Calculations on Na2S2O6·2H2O in Pnma, No. 62 with r2SCAN yield a mean on site force constant (Na) of 52 N/m, a mean on site force constant (H) of 282 N/m, a mean on site force constant (S) of 1160 N/m and a mean on site force constant (O) of 419 N/m.
Calculations on PbZrO4 in I41md with r2SCAN yield a mean on site force constant (Pb) of 321 N/m, a mean on site force constant (Zr) of 277 N/m and a mean on site force constant (O) of 172 N/m.
With r2SCAN, we obtain for Ti2Ru3Sb2 in R3m, No. 160 a mean on site force constant (Ti) of 156 N/m, a mean on site force constant (Ru) of 222 N/m and a mean on site force constant (Sb) of 218 N/m.
With r2SCAN, we obtain for Y6RhO12 in R-3, No. 148 a mean on site force constant (Y) of 225 N/m, a mean on site force constant (Rh) of 542 N/m and a mean on site force constant (O) of 173 N/m.
With r2SCAN+U+rVV10, we obtain for W2OF8 in P1, No. 1 a mean on site force constant (W) of 756 N/m, a mean on site force constant (O) of 298 N/m and a mean on site force constant (F) of 176 N/m.
With r2SCAN, we obtain for Mn3B4 in Immm, No. 71 a mean on site force constant (Mn) of 237 N/m and a mean on site force constant (B) of 250 N/m.
Calculations on TmNiSb in F-43m with r2SCAN yield a mean on site force constant (Tm) of 152 N/m, a mean on site force constant (Ni) of 100 N/m and a mean on site force constant (Sb) of 154 N/m.
With r2SCAN, we obtain for Sr2LaPtO6 in P2_1/c, No. 14 a mean on site force constant (Sr) of 87 N/m, a mean on site force constant (La) of 190 N/m, a mean on site force constant (Pt) of 696 N/m and a mean on site force constant (O) of 148 N/m.
Calculations on ferrous orthotitanate in C2/c, No. 15 with r2SCAN+U yield a mean on site force constant (Fe) of 153 N/m, a mean on site force constant (Ti) of 303 N/m and a mean on site force constant (O) of 187 N/m.
With r2SCAN+U, we obtain for ZnMn(CO3)2 in R-3, No. 148 a mean on site force constant (Zn) of 127 N/m, a mean on site force constant (Mn) of 132 N/m, a mean on site force constant (C) of 895 N/m and a mean on site force constant (O) of 400 N/m.
With r2SCAN, we obtain for nickel disilicide in Cmce, No. 64 a mean on site force constant (Ni) of 183 N/m and a mean on site force constant (Si) of 154 N/m.
With r2SCAN, we obtain for elpasolite Rb2NaAlF6 in Fm-3m a mean on site force constant (Rb) of 54 N/m, a mean on site force constant (Na) of 57 N/m, a mean on site force constant (Al) of 379 N/m and a mean on site force constant (F) of 116 N/m.
Calculations on SrSi7N10 in Pc with r2SCAN yield a mean on site force constant (Sr) of 49 N/m, a mean on site force constant (Si) of 595 N/m and a mean on site force constant (N) of 441 N/m.
With r2SCAN+rVV10, we obtain for Tl6SBr4 in P4/mnc, No. 128 a mean on site force constant (Tl) of 31 N/m, a mean on site force constant (S) of 64 N/m and a mean on site force constant (Br) of 29 N/m.
Calculations on CaBiF6 in R-3, No. 148 with r2SCAN yield a mean on site force constant (Ca) of 141 N/m, a mean on site force constant (Bi) of 375 N/m and a mean on site force constant (F) of 84 N/m.
Calculations on AgZnIrF6 in P-31c, No. 163 with r2SCAN yield a mean on site force constant (Ag) of 56 N/m, a mean on site force constant (Zn) of 167 N/m, a mean on site force constant (Ir) of 628 N/m and a mean on site force constant (F) of 134 N/m.
Calculations on vanadium(IV) oxide in Pnma, No. 62 with r2SCAN+U yield a mean on site force constant (V) of 531 N/m and a mean on site force constant (O) of 237 N/m.
Calculations on Sr4ZrN4 in P-1 with r2SCAN yield a mean on site force constant (Sr) of 106 N/m, a mean on site force constant (Zr) of 387 N/m and a mean on site force constant (N) of 133 N/m.
Calculations on Bi2OSe2 in P4/nmm, No. 129 with r2SCAN+rVV10 yield a mean on site force constant (Bi) of 106 N/m, a mean on site force constant (O) of 106 N/m and a mean on site force constant (Se) of 76 N/m.
Calculations on Ca4FeO5 in C2/m, No. 12 with r2SCAN+U yield a mean on site force constant (Ca) of 162 N/m, a mean on site force constant (Fe) of 102 N/m and a mean on site force constant (O) of 127 N/m.
Calculations on Er3CuGeS7 in P6_3, No. 173 with r2SCAN yield a mean on site force constant (Er) of 115 N/m, a mean on site force constant (Cu) of 114 N/m, a mean on site force constant (Ge) of 272 N/m and a mean on site force constant (S) of 138 N/m.
Calculations on Sr3CoN3 in P63/m with r2SCAN yield a mean on site force constant (Sr) of 103 N/m, a mean on site force constant (Co) of 319 N/m and a mean on site force constant (N) of 145 N/m.
With r2SCAN, we obtain for LaMgB3O7 in Cmme, No. 67 a mean on site force constant (La) of 181 N/m, a mean on site force constant (Mg) of 223 N/m, a mean on site force constant (B) of 480 N/m and a mean on site force constant (O) of 352 N/m.
With r2SCAN+U, we obtain for Ca2Mn3O8 in C2/m, No. 12 a mean on site force constant (Ca) of 149 N/m, a mean on site force constant (Mn) of 461 N/m and a mean on site force constant (O) of 227 N/m.